Computed values

alpha-Al2O3 [R-3c], Sb on Al's site, charge +1, spin 1/2, about C3 symmetry, nucleus: Al with 6 O at 1.81 to 1.98 Å, 2.93 Å from the atom with the most spin, mean of 3 alike | DD-PBE0 on HSE06 geometries (remark: this charge is never the stable one) | quadrupole coupling eQVzz/h of ²⁷Al -3.70 MHz | net spin on the atom (in its Voronoi cell) -0.001 electrons